non-crystalline Ga-Zn oxide of metal composition Ga:Zn = 5:1, O atom (bonded to 3 Ga; to 4 Ga without the defect; 3.02 Å from the defect) at an O vacancy (charge 0; the missing O was bonded to 3 Ga and 1 Zn; nearest metals Ga at 1.4 Å, Ga at 1.8 Å, Zn at 2.6 Å, Ga at 2.8 Å and Ga at 3.5 Å) by LAK on r²SCAN geometries (remark: such values missed their lab check; a learned potential made the glass; includes a lasting rearrangement of the glass) => quadrupole coupling C_Q of ¹⁷O 5.55 MHz
non-crystalline Ga-Zn oxide of metal composition Ga:Zn = 1:1, O atom (bonded to 2 Ga and 2 Zn; 3.36 Å from the defect) at an O vacancy holding one H (charge +1; as H on metal; the missing O was bonded to 1 Ga and 2 Zn; nearest metals Zn at 1.7 Å, Zn at 2.0 Å, Ga at 2.9 Å, Ga at 3.0 Å and Ga at 3.4 Å) by HSE06 on r²SCAN geometries (remark: such values missed their lab check; a learned potential made the glass) => quadrupole coupling C_Q of ¹⁷O 2.96 MHz
amorphous InGaZnO_x (In/Ga/Zn molar ratio 2/1/3), O atom (bonded to 1 In, 1 Ga and 2 Zn; 2.87 Å from the defect) at an O vacancy holding two H (charge 0; as two H on metals; the missing O was bonded to 3 In and 1 Zn; nearest metals In at 2.0 Å, Zn at 2.3 Å, In at 2.5 Å, In at 2.5 Å and Zn at 2.6 Å) by HSE06 on r²SCAN geometries (remark: such values missed their lab check; a learned potential made the glass) => quadrupole coupling C_Q of ¹⁷O -2.06 MHz
amorphous In-Ga-Zn oxide (In:Ga:Zn = 3:2:1), O atom (bonded to 2 In and 1 Ga; 2.73 Å from the defect) at an O vacancy (charge +2; the missing O was bonded to 4 In; nearest metals In at 2.3 Å, In at 2.4 Å, In at 2.6 Å, In at 2.7 Å and Ga at 3.3 Å) by HSE06 on r²SCAN geometries (remark: such values missed their lab check; a learned potential made the glass; the structure isn't a minimum in HSE06) => quadrupole coupling C_Q of ¹⁷O 5.34 MHz
non-crystalline Ga-Zn oxide of metal composition Ga:Zn = 1:5, O atom (bonded to 4 Zn; 3.13 Å from the defect) at interstitial H (charge +1; as a hydroxyl; nearest metals Zn at 2.3 Å, Zn at 2.5 Å, Zn at 2.5 Å, Zn at 2.6 Å and Zn at 2.7 Å) by DFT-r2SCAN (remark: such values missed their lab check; a learned potential made the glass) => quadrupole coupling C_Q of ¹⁷O -1.29 MHz, field-gradient asymmetry η 0.45
non-crystalline In-Ga oxide of metal composition In:Ga = 1:2, O atom (bonded to 3 Ga; 3.42 Å from the defect) at interstitial H (charge -1; as a hydroxyl; nearest metals Ga at 2.5 Å, In at 2.7 Å, Ga at 3.1 Å, In at 3.2 Å and Ga at 3.2 Å) by HSE06 on r²SCAN geometries (remark: such values missed their lab check; a learned potential made the glass; the structure isn't a minimum in HSE06; metals trap two of the electrons, and in HSE06 such forms are almost never as stable as charge +1; includes a lasting rearrangement of the glass) => quadrupole coupling C_Q of ¹⁷O 5.86 MHz
non-crystalline In-Zn oxide of metal composition In:Zn = 5:1, O atom (bonded to 3 In; to 4 In without the defect; 2.61 Å from the defect) at an O vacancy holding one H (charge +1; as H on metal; the missing O was bonded to 3 In; nearest metals In at 1.9 Å, In at 2.0 Å, In at 2.1 Å, In at 3.6 Å and In at 3.7 Å) by DFT-r2SCAN (remark: such values missed their lab check; a learned potential made the glass) => quadrupole coupling C_Q of ¹⁷O 4.11 MHz, field-gradient asymmetry η 0.46
amorphous In-Ga-Zn oxide (In:Ga:Zn = 2:3:1), O atom (neighbours Ga at 1.80 Å (which has 4 O), Ga at 1.95 Å (5 O), In at 2.14 Å (5 O); 2.65 Å from the defect) at interstitial H (charge -1; as H on metal; nearest metals In at 1.9 Å, In at 1.9 Å, In at 2.8 Å, Ga at 3.0 Å and Ga at 3.1 Å) by DFT-r2SCAN (remark: such values missed their lab check; a learned potential made the glass; usually not the lowest form at this charge; includes a lasting rearrangement of the glass) => quadrupole coupling C_Q of ¹⁷O 4.02 MHz, field-gradient asymmetry η 0.67
non-crystalline In-Zn oxide of metal composition In:Zn = 1:2, O atom (bonded to 1 In and 3 Zn; 3.23 Å from the defect) at an O vacancy holding one H (charge -1; as H on metal; the missing O was bonded to 1 In and 3 Zn; nearest metals Zn at 1.9 Å, Zn at 2.1 Å, In at 2.3 Å, Zn at 2.4 Å and Zn at 2.8 Å) by LAK on r²SCAN geometries (remark: such values missed their lab check; a learned potential made the glass; it may ionize in a larger cell; metals trap two of the electrons, and in HSE06 such forms are almost never as stable as charge +1) => quadrupole coupling C_Q of ¹⁷O -2.31 MHz
amorphous In-Zn oxide (In:Zn = 2:1), O atom (bonded to 2 In and 2 Zn; 3.48 Å from the defect) at interstitial H (charge +1; as a hydroxyl; nearest metals Zn at 2.5 Å, In at 2.6 Å, In at 2.7 Å, In at 3.1 Å and Zn at 3.1 Å) by HSE06 on r²SCAN geometries (remark: such values missed their lab check; a learned potential made the glass; includes a lasting rearrangement of the glass) => quadrupole coupling C_Q of ¹⁷O 2.65 MHz
non-crystalline In-Ga oxide of metal composition In:Ga = 1:5, O atom (bonded to 1 In and 2 Ga; 2.79 Å from the defect) at interstitial H (charge -1; as a hydroxyl; nearest metals Ga at 2.4 Å, In at 2.6 Å, Ga at 2.6 Å, Ga at 2.9 Å and In at 3.2 Å) by HSE06 on r²SCAN geometries (remark: such values missed their lab check; a learned potential made the glass; metals trap two of the electrons, and in HSE06 such forms are almost never as stable as charge +1; includes a lasting rearrangement of the glass) => quadrupole coupling C_Q of ¹⁷O 5.55 MHz
non-crystalline Ga-Zn oxide of metal composition Ga:Zn = 2:1, O atom (bonded to 2 Ga and 1 Zn; 3.83 Å from the defect) at interstitial H (charge -1; as a hydroxyl; nearest metals Ga at 2.4 Å, Ga at 2.4 Å, Ga at 2.7 Å, Zn at 2.8 Å and Ga at 3.1 Å) by LAK on r²SCAN geometries (remark: such values missed their lab check; a learned potential made the glass; metals trap two of the electrons; includes a lasting rearrangement of the glass) => quadrupole coupling C_Q of ¹⁷O 4.40 MHz
non-crystalline In-Ga oxide of metal composition In:Ga = 2:1, O atom (bonded to 2 In and 1 Ga at 1.91 to 2.14 Å), quenched structure 7, no defects by LAK on r²SCAN geometries (remark: such values missed their lab check; a learned potential made the glass) => quadrupole coupling C_Q of ¹⁷O 4.46 MHz
amorphous InGaZnO_x (In/Ga/Zn molar ratio 1/4/1), O atom (bonded to 2 Ga and 1 Zn at 1.90 to 2.07 Å), quenched structure 7, no defects by LAK on r²SCAN geometries (remark: such values missed their lab check; a learned potential made the glass) => quadrupole coupling C_Q of ¹⁷O 3.64 MHz
amorphous In-Ga oxide (In:Ga = 1:1), O atom (bonded to 2 In and 1 Ga; 3.04 Å from the defect) at an O vacancy (charge 0; the missing O was bonded to 3 In and 1 Ga; nearest metals In at 1.7 Å, In at 2.0 Å, In at 2.4 Å, Ga at 2.4 Å and Ga at 3.4 Å) by DFT-r2SCAN (remark: such values missed their lab check; a learned potential made the glass) => quadrupole coupling C_Q of ¹⁷O 4.73 MHz, field-gradient asymmetry η 0.56
amorphous InGaZnO_x (In/Ga/Zn molar ratio 1/2/1), O atom (bonded to 2 Ga and 1 Zn; 3.11 Å from the defect) at an O vacancy holding one H (charge +1; as H on metal; the missing O was bonded to 1 In and 2 Ga; nearest metals Ga at 1.7 Å, In at 2.7 Å, Ga at 2.9 Å, Ga at 3.0 Å and Zn at 3.1 Å) by LAK on r²SCAN geometries (remark: such values missed their lab check; a learned potential made the glass) => quadrupole coupling C_Q of ¹⁷O -4.63 MHz
non-crystalline In-Zn oxide of metal composition In:Zn = 1:1, O atom (bonded to 2 In and 2 Zn; 3.03 Å from the defect) at interstitial H (charge +1; as a hydroxyl; nearest metals Zn at 2.3 Å, Zn at 2.3 Å, Zn at 2.6 Å, In at 2.6 Å and In at 2.8 Å) by DFT-r2SCAN (remark: such values missed their lab check; a learned potential made the glass) => quadrupole coupling C_Q of ¹⁷O -2.03 MHz, field-gradient asymmetry η 0.48
amorphous InGaZnO4 (cooled at 3 K/ps), O atom (bonded to 2 In and 1 Ga; to 2 In, 1 Ga and 1 Zn without the defect; 2.74 Å from the defect) at an O vacancy holding one H (charge +1; as H on metal; the missing O was bonded to 2 In and 2 Zn; nearest metals Zn at 1.9 Å, In at 2.0 Å, Zn at 2.3 Å, In at 2.4 Å and Ga at 3.4 Å) by HSE06 on r²SCAN geometries (remark: such values missed their lab check; a learned potential made the glass) => quadrupole coupling C_Q of ¹⁷O -4.18 MHz